Calculated properties

- decomposition of SiBrCl* to SiCl* and Br* on the Sc/Si-terminated (010) surface of ScSi indexed with c < a < b: rev-vdW-DF2 (remark: this method missed its lab check; the saddle is mainly another motion than the bond's breaking) activation barrier relative to the adsorbed reactant 0.00 eV
- uncovered (111) face of copper, band of the rock of CH3 bonded to Si (mixed with the antisymmetric Si-C stretch of CH3 bonded to Si; the 2nd highest in wavenumber of 3 such; 2 modes per cell) at the reacting site after the step SiMe3(NMe2) → SiMe3* + NMe2*, 0.9 nm² supercell: GGA-PBEsol (remark: such values missed their lab check in r2SCAN+rVV10; the product may have lower forms) harmonic vibrational frequency (intensity-weighted average) 695 cm⁻¹
- initially bare Mo(100), after adsorbing 15.2 H per nm², reaction 1/2 H2(g) → H(surface), 0.79 nm² cell: rev-vdW-DF2//r²SCAN+rVV10 (remark: r2SCAN+rVV10 missed its lab check; r2SCAN+rVV10's magnetism here may be an artefact) integral reaction energy at this coverage, averaged from zero coverage -0.62 eV, average ΔE of reaction over the coverage range from 10.1 per nm² to the present coverage -0.60 eV
- gaseous Au(PF3), name: (trifluorophosphine)gold: binary-encounter-Bethe (BEB) theory on G0W0 levels//ωB97X-D3(BJ) (remark: not checked against measurements) total electron ionization cross section at 8 eV 0.137 Å², total electron ionization cross section at 10 eV 0.482 Å², total electron ionization cross section at 12 eV 0.973 Å², total electron ionization cross section at 15 eV 2.25 Å², total electron ionization cross section at 20 eV 4.37 Å², total electron ionization cross section at 30 eV 7.99 Å²
- bare TiSi₂ (001) substrate (C54 phase), surface Si atom (bonded to H, Si and 4 Ti, and to Al of the adsorbate; 0.1 Å above the adsorbate-free surface's top heavy atom) beside reacted AlHMe2 (split into C2H6Al (on Si and Ti) and H (on Si and Ti)), areal coverage of 0.64 per square nanometer: r²SCAN ΔSCF on r²SCAN+rVV10 geometries (remark: its lab check passed, but had no case like this; the thin slab distorts; the surface is metastable, as it has a lower form; other products may be lower) Si 2p3/2 binding energy (referenced to the Fermi level, calibrated to one measured line) 99.24 eV, XPS chemical shift of Si 2p3/2 from the substrate component 0.26 eV, Si 2p3/2 CLS in the initial-state approximation, relative to the substrate peak 0.21 eV, final-state term of ΔEB(Si 2p3/2) relative to the substrate peak 0.05 eV
- amorphous indium gallium zinc oxide with an atomic ratio of In:Ga:Zn = 1:4:1, O atom (bonded to 2 Ga and 1 Zn; to 2 Ga and 2 Zn without the defect; 1.90 Å from the defect) at an O vacancy holding two H (charge +2; as one H on metal and a hydroxyl; the missing O was bonded to 1 In, 1 Ga and 1 Zn; nearest metals Ga at 2.1 Å, Zn at 2.2 Å, In at 2.7 Å, Ga at 2.8 Å and Zn at 3.1 Å): r²SCAN (remark: such values missed their lab check; a learned potential made the glass) C_Q (e²qQ/h) of ¹⁷O 4.58 MHz, quadrupolar asymmetry parameter ηQ 0.05
- zincite (zinc oxide), technetium-on-zinc substitution, charge +1, spin 2, about Cs symmetry, nucleus: Tc with 5 O at 2.05 to 2.19 Å, part of the defect and with the most spin: HSE (remark: transition-metal guests' couplings missed their lab check; the orbital term is left out, and may be large) smallest-magnitude principal value of the ⁹⁹Tc hyperfine tensor -238 MHz, intermediate-magnitude principal value of the ⁹⁹Tc hyperfine tensor -269 MHz, largest-magnitude principal component of the technetium-99 hyperfine interaction -349 MHz, core-polarization contribution to the ⁹⁹Tc isotropic hyperfine coupling -73.9 MHz
- Y₂Si₂O₇ (amorphous), reaction Si-O + NH3 → Si-NH2 + H-O of one molecule with one Si-O bond, bond with min. ETS among those tested: PBE0-D3(BJ) on r²SCAN+rVV10 geometries (remark: barely checked against measurements; a learned potential made the glass; probably about 0.2 eV too low, to judge by coupled cluster on molecules; the search is unsure in glasses with a metal; the attacked bond doesn't fully break; includes the molecule's move from another atom, where it may react more easily) transition-state energy above the molecule's lowest state beside the bond 1.15 eV
- surface reaction RhCl(CO)₂_ads → Rh(CO)₂_ads + Cl_ads on Rh(111) with 6.0 × 10¹⁴ cm⁻² of preadsorbed CH₃, 1.01 nm² surface supercell: optB88-vdW//rev-vdW-DF2 (remark: the same calculation in rev-vdW-DF2 missed its lab check on clean surfaces' barriers; the layer rearranges into a higher form than its reference, and a lower one may exist; the search may have missed a lower arrangement of the layer; any barrier to entering the layer is left out) TS energy vs. gas-phase reactant -2.76 eV
- amorphous SiO2 with 4.1 OH per nm², band of the O-H stretch of hydrogen-bonded OH bonded to Si (one mode per cell) at the reacting site before the step O-H* + O-Ru(EtCp)* → (O)2Ru* + EtCpH (earlier: Ru(EtCp)(dmpd) binds at O-H and loses dmpd as Hdmpd; dmpd = 2,4-dimethylpentadienyl), 1.5 nm² cell: GGA-PBEsol (remark: such values missed their lab check in r2SCAN+rVV10; one small patch, and a learned potential made the glass) harmonic frequency 2520 cm⁻¹
- gaseous i-C3F7, name: heptafluoroisopropyl radical: binary-encounter-Bethe (BEB) theory on G0W0 levels//ωB97X-D3(BJ) (remark: not checked against measurements) rate coefficient for ionization by electron impact (Maxwell–Boltzmann distribution, k_BT_e = 2 eV) 3.4e-17 m³/s, rate coefficient for ionization by electron impact (Maxwell–Boltzmann distribution, k_BT_e = 3 eV) 4.8e-16 m³/s, rate coefficient for ionization by electron impact (Maxwell–Boltzmann distribution, k_BT_e = 5 eV) 5.4e-15 m³/s, rate coefficient for ionization by electron impact (Maxwell–Boltzmann distribution, k_BT_e = 10 eV) 4.6e-14 m³/s
- amorphous indium gallium zinc oxide with an atomic ratio of In:Ga:Zn = 1:3:6, O atom (of a hydroxyl; neighbours Ga at 1.96 Å (which has 5 O), Zn at 2.00 Å (4 O); H at 0.976 Å; 0.98 Å from the defect) at interstitial H (charge +1; as a hydroxyl; nearest metals Ga at 2.4 Å, Zn at 2.6 Å, Zn at 2.6 Å, Ga at 2.8 Å and Zn at 3.1 Å), spectrum broadened by 1 eV, photon energies calibrated using the experimental ZnO peak: LAK with a full core hole on r²SCAN geometries (remark: not checked against measurements; a learned potential made the glass) peak absorption cross section at the oxygen K edge (1st peak out of 3) 1.29 Mb, σ_abs at O K-edge peak 2 of 3 1.24 Mb, O K-edge XANES peak cross-section (peak 3 of 3) 0.51 Mb
- bixbyite indium oxide in No. 206, nitrogen interstitial (Nᵢ), net spin moment: 1 μB for charge +4, 0 μB for charge +3, metastable defect configuration for charge +3: DD-r²SCAN (remark: the same atoms are lower as another defect; the host itself traps this carrier about as well) (3+/4+) level relative to the valence band maximum 0.84 eV, (3+/4+) level's depth below the conduction band minimum 2.67 eV
- bare tetragonal SrTiO3(001), TiO2-ended, etch step Br2(g) → Br (on 1 O) + Br (on 1 Ti) (Br2 breaking its Br-Br bond), 1.21 nm² cell: transition-state theory on HSE06-D3(BJ)//r²SCAN+rVV10 (remark: not checked against measurements; a lower path may exist) log10 of the gas-surface reaction rate per open site in s⁻¹ at 1 Torr and 600 °C, gas phase as the initial state 4.3, log10(k/s⁻¹) from the adsorbed state at 25 °C 7.1, log10(k/s⁻¹) from the adsorbed state at 250 °C 9.3, log10(k/s⁻¹) from the adsorbed state at 600 °C 10.4
- pseudomorphic Al₀.₂₅Ga₀.₇₅N/GaN(0001), Ga atom (bonded to 4 N at 1.95 to 1.96 Å; 3.4 Å from the defect's centre; 4.2 Å into the Al0.25Ga0.75N from the interface at the Ga face (0001) of GaN) (the lower in binding energy of 2 such) at interstitial H (charge +1; 5.3 Å into the Al0.25Ga0.75N from the interface at the Ga face (0001) of GaN) in a stack: PBEsol ΔSCF on HSE06 geometries (remark: atoms' shifts narrowly missed their lab check; one small model of the interface; the alloy is an ordered stand-in) defect-induced shift in the Ga 2p binding energy of the same atom 0.29 eV, Ga 2p binding-energy shift excluding final-state screening, vs. the same atom with no defect 0.28 eV, final-state component of the Ga 2p CLS vs. the same atom in the defect-free cell 0.01 eV
- monoclinic zirconia in No. 14, iridium on the zirconium site (IrZr), charge +2, spin 3/2, about C1 symmetry, nucleus: O with 1 Ir at 1.93 Å and 2 Zr at 2.14 Å, 1.93 Å from the atom with the most spin: PBEsol on HSE06 geometries ¹⁷O A_iso -2.82 MHz, electron–nuclear dipolar coupling constant T for ¹⁷O (A∥ = A_iso + 2T) -5.12 MHz, ¹⁷O quadrupolar coupling constant CQ -4.65 MHz, Voronoi atomic spin population ρ 0.135 electrons
- In-Zn-O in the amorphous phase (In:Zn at. ratio 1:1), Zn atom (bonded to 3 O; to 4 O without the defect; 1.95 Å from the defect) at an O vacancy (charge 0; the missing O was bonded to 1 In and 3 Zn; nearest metals In at 1.5 Å, Zn at 1.9 Å, Zn at 2.2 Å, Zn at 2.9 Å and Zn at 3.3 Å): LAK on r²SCAN geometries (remark: such values missed their lab check; a learned potential made the glass) QCC C_Q for Zn-67 -29.2 MHz
- amorphous In-Zn oxide (In:Zn = 1:3), Zn atom (bonded to 4 O; 3.43 Å from the defect) at an O vacancy with one H 3.4 Å away (charge -1; as H on metal; the missing O was bonded to 3 In and 1 Zn; the metals nearest to the vacant site are In at 1.7 Å, Zn at 2.0 Å, Zn at 2.2 Å, Zn at 2.7 Å and Zn at 3.0 Å): r²SCAN (remark: not checked against measurements; a learned potential made the glass; it may ionize in a larger cell; metals trap two of the electrons, and in HSE06 such forms are almost never as stable as charge +1; without the cell's charged background, about 0.2 eV higher per unit of positive charge; with the core hole its sign may differ) initial-state zinc 1s core-electron binding energy minus its mean value in the film without defects -0.40 eV, Zn 1s binding energy shift in the initial-state approximation, relative to the same atom without the defect -0.16 eV
- Pca2₁ ZrO₂ with 6.25% Y on cation sites and 3.12% H on anion sites, fully relaxed (zero stress), one Zr₃₀Y₂O₆₂H₂ SQS realization, single ferroelectric domain, Voigt axes 1 ∥ long lattice vector and 3 ∥ P counted from fluorite: LDA (remark: not checked against measurements) C11 384 GPa, C22 383 GPa, C33 367 GPa, C23 132 GPa, C13 127 GPa, C12 161 GPa
- Ru (ruthenium) in No. 194, ordered alloy with magnesium at a site fraction x = 1/16 on the ruthenium sublattice, modeled as electrically neutral Ru₁₅Mg in a P-6m2 cell: GGA-PBEsol mean lattice parameter ⟨a⟩ (host-cell basis) 2.699 Å, average lattice constant ⟨c⟩ in terms of the host cell 4.273 Å
- In-Ga-O in the amorphous phase (In:Ga at. ratio 1:2), Ga atom (bonded to 5 O; to 4 O without the defect; 3.47 Å from the defect) at an O vacancy (charge +2; the missing O was bonded to 3 Ga; nearest metals Ga at 1.8 Å, Ga at 2.1 Å, Ga at 2.8 Å, In at 3.1 Å and Ga at 3.5 Å): r²SCAN (remark: not checked against measurements; a learned potential made the glass; without the cell's charged background, about 0.2 eV higher per unit of positive charge; with the core hole its sign may differ) initial-state gallium 1s core-electron binding energy minus its mean value in the film without defects -0.01 eV, Ga 1s binding energy shift in the initial-state approximation, relative to the same atom without the defect 0.06 eV
- pristine (010) facet of Pnma NiSi (smallest lattice constant b), surface Si atom (bonded to 4 Ni, and to F of the adsorbate; 0.1 Å below the adsorbate-free surface's top heavy atom) beside intact adsorbed TaF5, areal coverage of 0.89 per square nanometer: RPBE ΔSCF on r²SCAN+rVV10 geometries (remark: its lab check passed, but had no case like this; the thin slab distorts; the surface is metastable, as it has a lower form; partly dissociated, with a bond stretched by over 18%; at best metastable, as a reacted form is lower) Si 2p3/2 binding energy (referenced to the Fermi level, calibrated to one measured line) 100.60 eV, XPS chemical shift of Si 2p3/2 from the substrate component 0.92 eV
- ferroelectric Pca2_1 Hf₀.₅Zr₀.₅O₂(001) film sandwiched between Ti-terminated TiN(111) electrodes under short-circuit conditions, tFE = 8 cation layers, ordered cations, B1-TiN strained to the FE lattice, abrupt monodomain model, P vs. cubic fluorite: HSE06 band edges on the r²SCAN+rVV10 line-up (remark: this method missed its lab check; the film became distorted at an interface) Φn (P pointing toward the interface) 0.81 eV
- AlN (aluminum nitride), hafnium-zirconium pair (HfAl–ZrAl), charge -1, spin 1/2, about Cs symmetry, nucleus: Zr with 5 N at 2.11 to 2.67 Å, part of the defect and with the most spin: HSE Voronoi atomic spin population ρ 0.304 electrons, site-projected net spin of s character (PAW sphere) 0.017 electrons, PAW-sphere p spin population of the atom 0.002 electrons, d-projected spin magnetization within the atom's PAW sphere 0.166 electrons, Nf↑ − Nf↓ in the atom's PAW sphere 0.001 electrons